- Li2CuP [P63/mmc]: r2SCAN intrinsic (phonon-limited) resistivity along the easy transport direction at room temperature 22.37 μΩ·cm, electrical resistivity anisotropy ratio (max/min) 3.27, electrical resistivity due to phonon scattering at 77 K, calculated with Ziman's formula and the r2SCAN functional 2.76 μΩ·cm, phonon-limited (1/ρ)(dρ/dT) at room temperature from r2SCAN 0.41 % per K, Drude relaxation time at room temperature (r2SCAN) 25.6 fs, plasma energy ħω_p (r2SCAN) 2.56 eV
- NiPtInSb [P3m1]: r2SCAN intrinsic (phonon-limited) resistivity along the easy transport direction at room temperature 6.37 μΩ·cm, electrical resistivity anisotropy ratio (max/min) 3.23, electrical resistivity due to phonon scattering at 77 K, calculated with Ziman's formula and the r2SCAN functional 1.54 μΩ·cm, phonon-limited (1/ρ)(dρ/dT) at room temperature from r2SCAN 0.351 % per K, Drude relaxation time at room temperature (r2SCAN) 14.2 fs, plasma energy ħω_p (r2SCAN) 6.44 eV
- CrB-type MnB: PBEsol intrinsic (phonon-limited) resistivity along the easy transport direction at room temperature 16.98 μΩ·cm, average transport spin polarization P (phonon scattering only) -2 %, unsigned mean current spin polarisation with phonon scattering alone 2 %, maximum current spin polarization in any direction (electron–phonon scattering only) 41 %
- La2Ge2S [R-3m]: PBEsol intrinsic (phonon-limited) resistivity along the easy transport direction at room temperature 36.83 μΩ·cm, electrical resistivity anisotropy ratio (max/min) 3.19, electron-phonon resistivity at 77 K in the Ziman approximation 9.71 μΩ·cm, temperature coefficient of the phonon-limited resistivity at room temperature 0.35 % per K, electron mean free time in the Drude model at room temperature 6.4 fs, PBEsol plasma energy 3.99 eV
- NbLiB₄ [P6/mmm]: PBEsol intrinsic (phonon-limited) resistivity along the easy transport direction at room temperature 7.49 μΩ·cm, electrical resistivity anisotropy ratio (max/min) 2.79, electron-phonon resistivity at 77 K in the Ziman approximation 0.37 μΩ·cm, temperature coefficient of the phonon-limited resistivity at room temperature 0.56 % per K, electron mean free time in the Drude model at room temperature 41.8 fs, PBEsol plasma energy 3.50 eV
- TiP-type ZrAs [P63/mmc]: PBEsol intrinsic (phonon-limited) resistivity along the easy transport direction at room temperature 27.64 μΩ·cm, electrical resistivity anisotropy ratio (max/min) 1.47, electron-phonon resistivity at 77 K in the Ziman approximation 4.26 μΩ·cm, temperature coefficient of the phonon-limited resistivity at room temperature 0.37 % per K, electron mean free time in the Drude model at room temperature 19.1 fs, PBEsol plasma energy 2.88 eV
- In₃MgNa₂ [P4/mmm]: PBEsol intrinsic (phonon-limited) resistivity along the easy transport direction at room temperature 8.28 μΩ·cm, electrical resistivity anisotropy ratio (max/min) 2.68, electron-phonon resistivity at 77 K in the Ziman approximation 2.30 μΩ·cm, temperature coefficient of the phonon-limited resistivity at room temperature 0.34 % per K, electron mean free time in the Drude model at room temperature 8.2 fs, PBEsol plasma energy 7.53 eV
- Li2PtH2 [Immm]: PBEsol intrinsic (phonon-limited) resistivity along the easy transport direction at room temperature 3.41 μΩ·cm, electrical resistivity anisotropy ratio (max/min) 22.82, electron-phonon resistivity at 77 K in the Ziman approximation 0.80 μΩ·cm, temperature coefficient of the phonon-limited resistivity at room temperature 0.462 % per K, electron mean free time in the Drude model at room temperature 45.0 fs, PBEsol plasma energy 4.27 eV